Computed values

a-InGaO (In:Ga = 2:1), In atom (bonded to 5 O; to 6 O without the defect; 3.35 Å from the defect) at an O vacancy holding one H (charge -1; as H on metal; the missing O was bonded to 2 In and 1 Ga; nearest metals Ga at 1.5 Å, In at 2.0 Å, In at 2.6 Å, In at 3.2 Å and Ga at 3.2 Å) by DFT-r2SCAN (remark: not checked against measurements; a learned potential made the glass; it may ionize in a larger cell; metals trap two of the electrons, and in HSE06 such forms are almost never as stable as charge +1; without the cell's charged background, about 0.2 eV higher per unit of positive charge; with the core hole its sign may differ) -> initial-state In 1s binding-energy shift (relative to its element's mean in the defect-free film) -0.29 eV, initial-state In 1s binding-energy shift (relative to the same atom without the defect) 0.17 eV